## amorphous multicomponent oxide with In, Ga and Zn cations in a mole ratio of 3:2:1, In atom (bonded to 4 O; to 5 O without the defect; 2.23 Å from the defect) at an O vacancy (charge 0; the missing O was bonded to 1 In, 1 Ga and 1 Zn; nearest metals Zn at 1.6 Å, Ga at 1.6 Å, In at 2.2 Å, Ga at 3.2 Å and Ga at 3.7 Å)
r2SCAN results
remark: not checked against measurements; a learned potential made the glass; with the core hole its sign may differ
initial-state In 1s core-level shift (CLS) from the mean In binding energy in the defect-free film: 0.33 eV
initial-state indium 1s core-electron binding energy minus that of the same atom without the defect: 0.49 eV

## low-density amorphous structure of InGaZnO4 at 4.75 grams per cubic centimetre, O atom (bonded to 1 Ga and 2 Zn; 3.09 Å from the defect) at two interstitial H from a split H2 (charge 0; as one H on metal and a hydroxyl; the metals nearest to either H are Zn at 1.6 Å, Ga at 2.5 Å, Zn at 2.5 Å, Ga at 3.2 Å and In at 3.7 Å)
r2SCAN results
remark: not checked against measurements; a learned potential made the glass; with the core hole its sign may differ
initial-state O 1s core-level shift (CLS) from the mean O binding energy in the defect-free film: -0.55 eV
initial-state oxygen 1s core-electron binding energy minus that of the same atom without the defect: -0.48 eV

## aqueous oxidation of the Si-B bond of SiH2(OH)-BH3⁻ (a cluster model of boron-doped silicon) by ClO⁻, etchant conc. 1 M, single-step oxidation, 3 added explicit H₂O
r²SCAN-D4/SMD//B3LYP-D4 results
remark: this method missed its lab check; continuum solvation is poor at so high a charge
free energy of the pre-reaction complex with respect to the isolated reactants at 25 °C: 25.1 kJ mol⁻¹
Gibbs energy of the transition state relative to the separated reactants (Si-O forms, B-O forms, Si-B breaks and O-Cl breaks, 25 °C): 53.0 kJ/mol
ΔG of the product complex vs. separated reactants (25 °C): -439.3 kJ mol⁻¹

## Si on Hf's site near the interface of HfO2 on Si(001), 3.5 Å into the amorphous HfO2 from interface 1, the upper (001) face of Si against HfO2, at a site bonded to 8 O, Fermi level at the VBM of Si, against Si and hcp Hf
r2SCAN results
remark: one site in one model; not converged with the cell's size; not checked against measurements
formation energy, charge state 0: 2.91 eV